First-principles data

With PBEsol+D3(BJ)+SOC, we obtain for a 2D sheet of SeTe2 (space group P63mc) (2-layer stack) (remark: doubtful) an electron affinity of 5.54 eV.
With HSE06, we obtain for the (11-20) surface plane of CdK2P2Rb2 (space group R-3m) (8.7 Å thick layer) a mean distance to the nearest neighbour of 2.893 Å, a distance between the film's outermost nuclei of 6.114 Å and a shortest distance between two atoms of 2.396 Å.
Calculations on the (1 0 0) surface plane of LaNiRhSi2 (space group I-4m2) (4.1 Å thick layer) with PBEsol yield a work function of 3.92 eV.
Calculations on Pb substituting for Ga in In2GaAlN4 (space group P-42m) (1 in 4) with LDA (remark: doubtful: it includes the strain energy of another functional's geometry) yield a substitution energy of 3.14 eV.
Calculations on BaCa2P2 (space group P-3m1) with PBEsol (remark: doubtful: it relaxed to a cell whose proportions differ from the given one's by over 8%) yield a shear modulus (Hill average) of 23.24 GPa, a Young's modulus (Hill average) of 59.00 GPa, a Poisson's ratio (Hill average) of 0.269, a longitudinal speed of sound in a polycrystal of 4.866 km/s, a transverse speed of sound in a polycrystal of 2.734 km/s and an elastic Debye temperature of 292.0 K.
Calculations on the (010) surface of Yb2OS2 (space group P21/c) (6.7 Å film) with PBEsol (remark: 4f levels left out) yield an electron affinity of 3.74 eV.
With PBEsol, we obtain for a neutral Mg_{Zn} center in Au4MgScZn2 (space group R-3m) (32-atom supercell) a density of states within about 0.4 eV of the Fermi level of 0.348 states/eV per atom.
With HSE12, we obtain for a neutral V_{O} center (site 1 of 4) in AsCuO4Pb (space group P-1) (28-atom supercell) a calculated widest gap near the Fermi level of 3.525 eV and a calculated gap between filled and empty levels of 3.525 eV.
With LDA, we obtain for F substituting for O (site 2 of 3) in GeS2O8 (space group C2/m) (1 in 24) a net spin moment of the cell of 1 μB and a largest spin moment on one atom of 0.253 μB.
Calculations on the (1 1 0) surface plane of AuOP2Y2 (space group C2/m) (7.7 Å thick layer) with PBEsol yield an ionization energy of 3.49 eV.
Calculations on the (0 0 1) surface plane of In6LaRh4 (space group I-42m) (14.9 Å thick layer) with PBEsol yield a calculated band gap of 0.00 eV.
Calculations on the (100) surface of Zr4ZnIn (space group C2/m) (14.6 Å film) with vdW-DF-C09 (remark: doubtful: it includes the strain energy of another functional's geometry) yield a surface energy of 2.54 J/m2.
Calculations on a neutral V_{Pd} center in PdRu4Ti5 (space group P4/mmm) (pure-element reservoirs, 40-atom supercell) with MACE-MPA-0 (machine-learned potential) yield a defect formation energy of 2.08 eV.
Calculations on the (11-20) surface plane of CrKO6Os (space group P312) (10.2 Å thick layer) with HSEsol (remark: not the ground state; doubtful: this k-mesh is coarse for a metal) yield an electron affinity of 5.92 eV.
With BLYP, we obtain for a neutral V_{Ca} center (next to 8 Ca and 6 In) in Ca4In3 (space group R-3) (In-rich environment, 28 atoms per supercell) (remark: doubtful: it includes the strain energy of another functional's geometry) a defect formation energy of -0.69 eV.
With SCAN+rVV10, we obtain for P substituting for Se (next to 1 Ga and 3 Ni) in Ni5GaSe8 (space group I-4m2) (1 in 16) a density of states within about 0.4 eV of the Fermi level of 0.579 states/eV per atom.
With r²SCAN, we obtain for SrHf3As4 (space group P63/mmc) a lattice constant a of 3.909 Å and a lattice constant c of 26.53 Å.
Calculations on a Pb_{Mg} center in Au2MgY (space group P63/mmc) (on 1 of 8 sublattice sites) with PBEsol yield a substitution energy of 0.73 eV.
With vdW-DF3-opt1, we obtain for a neutral Ta_{Ti} center in Hf2NTaTi (space group P4/mmm) (pure-element reservoirs, 30-atom supercell) (remark: doubtful: it includes the strain energy of another functional's geometry) a defect formation energy of 0.49 eV.
With HSE06, we obtain for InS2Sc (space group P63/mmc) a volume of 22.6 Å³/atom.
Calculations on a 2D sheet of Br2CdO2Sn2 (space group C2/m) (2-layer stack) with rVV10 yield a cleavage energy of 0.38 J/m2.
With r²SCAN, we obtain for a neutral Pt-on-Y antisite in YRhPt2 (space group P4/mmm) (32-atom cell, from the pure elements) a defect formation energy of 3.79 eV.
Calculations on the (100) surface of InGa4As4Sb (space group Imm2) (8.3 Å film) with PBEsol+D3 yield an electron affinity of 3.92 eV.
Calculations on a neutral V interstitial in V2Te3 (space group R-3c) (30-atom cell) with r²SCAN yield a density of states within about 0.4 eV of the Fermi level of 0.692 states/eV per atom, a spin polarisation near the Fermi level of 4.30 %, a net spin moment of the cell of 2.157 μB and a largest spin moment on one atom of 2.430 μB.
Calculations on Ta substituting for Zr in MgZrAuAg (space group F-43m) (1 in 8) with PBEsol yield a substitution energy of 1.64 eV.
Calculations on Ag9Cu9Al16In2 (space group Cm) (far pair) with HSE06 (remark: doubtful: it includes the strain energy of another functional's geometry) yield an interaction energy of the pair (negative for attraction) of -0.079 eV.
With PBEsol, we obtain for ZrNiAuAl (space group P-3m1) a lowest optical phonon at the zone centre (negative if imaginary) of 92.23 cm⁻¹.
With r²SCAN, we obtain for a S_{N} center (site 2 of 3) in N3WY (space group Pm) (on 1 of 21 sublattice sites) a lattice constant a of 3.958 Å, a lattice constant b of 3.669 Å, a lattice constant c of 5.876 Å, a mean distance from the doped site to its nearest neighbour of 2.299 Å and a change in volume per atom of -1.599 %.
With r2SCAN+rVV10, we obtain for the (0 1 0) surface plane of O4VW (space group Pmn21) (9.4 Å thick layer) (remark: doubtful: the k-mesh, or the interpolation on it, may be too coarse) a net moment of 0.25 μB/atom.
Calculations on Nb substituting for Co in VCo3 (space group Pm-3m) (4.17% Nb) with PBEsol yield a lattice constant a of 3.497 Å, a mean distance from the doped site to its 12 nearest neighbours of 2.553 Å and a change in volume per atom of 2.679 %.
With r2SCAN+SOC, we obtain for Ta4SiSe8 (space group F-43m) a volume of 21.6 Å³/atom.
With HISS, we obtain for BeSeTe2Zn2 (space group P3m1) a calculated band gap of 2.17 eV.